DFT results

| compound | space group | theory | result |
|---|---|---|---|
| ordered Hf0.8Ti0.2N | R-3m, no. 166 | r2SCAN | bulk modulus 278 GPa |
| Zr15WO9N16 | R3, no. 146 | r2SCAN | shear modulus G 99 GPa; E 256 GPa |
| SrBeBiH | P63mc | G0W0@r²SCAN (with r²SCAN's spin-orbit coupling added) | calculated lowest direct energy gap at the G0W0 level including spin–orbit interaction 1.59 eV; calculated G0W0+SOC direct–fundamental gap difference 0.40 eV |
| ordered SrSn2TeSe1.5S0.5 | P3m1, no. 156 | r²SCAN+rVV10 | net magnetization 0.00 μ_B/atom |
| Ge3SeS2 | C2/m, no. 12 | r²SCAN+rVV10 | Wulff shape elongation 1.01; flatness of the equilibrium crystal habit 2.34; relative area of the most exposed facet family in the Wulff construction 49 %; surface energy weighted by Wulff facet area fractions 0.24 J m⁻²; 5 nm particle formation energy -0.208 eV atom⁻¹; degree of sphericity of the equilibrium crystal habit 0.81 |
| ordered CsMo3Se1.5S1.5 | P-3, no. 147 | HSE06 | calculated direct gap Eg^dir 0.56 eV |
| HfMo3Se8 | P3m1, no. 156 | HSE06+D3 | net magnetization 0.00 μ_B/atom |
| Au2GaAlO4 | P-3m1 | HSE06 | calculated energy gap 1.41 eV |